O vacancy in an orthorhombic-phase Hf0.5Zr0.5O2 stack with TiN(111) top and bottom electrodes and an additional 5.6 O atoms/nm², in orthorhombic Hf0.5Zr0.5O2, 6.3 Å from the outermost electrode plane at interface 1, site coordinated by 2 Hf and 2 Zr, 6.3×10¹³ cm⁻² | HSE06 (remark: one site in one model; includes a false magnetism of the electrode; far spins add noise; not checked against measurements) | E_f(EF,electrode) relative to molecular O2: 6.02 eV | scavenging energy for moving this site's O to an interstitial site inside the electrode (negative = favourable): 7.10 eV | scavenging energy for moving this site's O into an existing N vacancy in the electrode (negative = favourable): 1.57 eV | relocation energy of oxygen from this site to the nearest interface (negative if favorable): 1.63 eV
interstitial H at the Σ3 (112)[1-10] symmetric tilt grain boundary in fluorite CoSi2, areal solute density 1/1.04 nm⁻² | r2SCAN (remark: not checked against measurements; the fracture surfaces are metastable) | ΔW_sep per solute atom (Rice-Wang), solute at the most stable site of either fracture surface, negative for embrittlement: -1.07 eV | Δ(2γ_int), solute at its most stable site on either fracture surface: -0.17 J m⁻² | surface segregation energy from an interstitial site in bulk CoSi2, solute at its most stable site on either fracture surface (negative if bound): -1.53 eV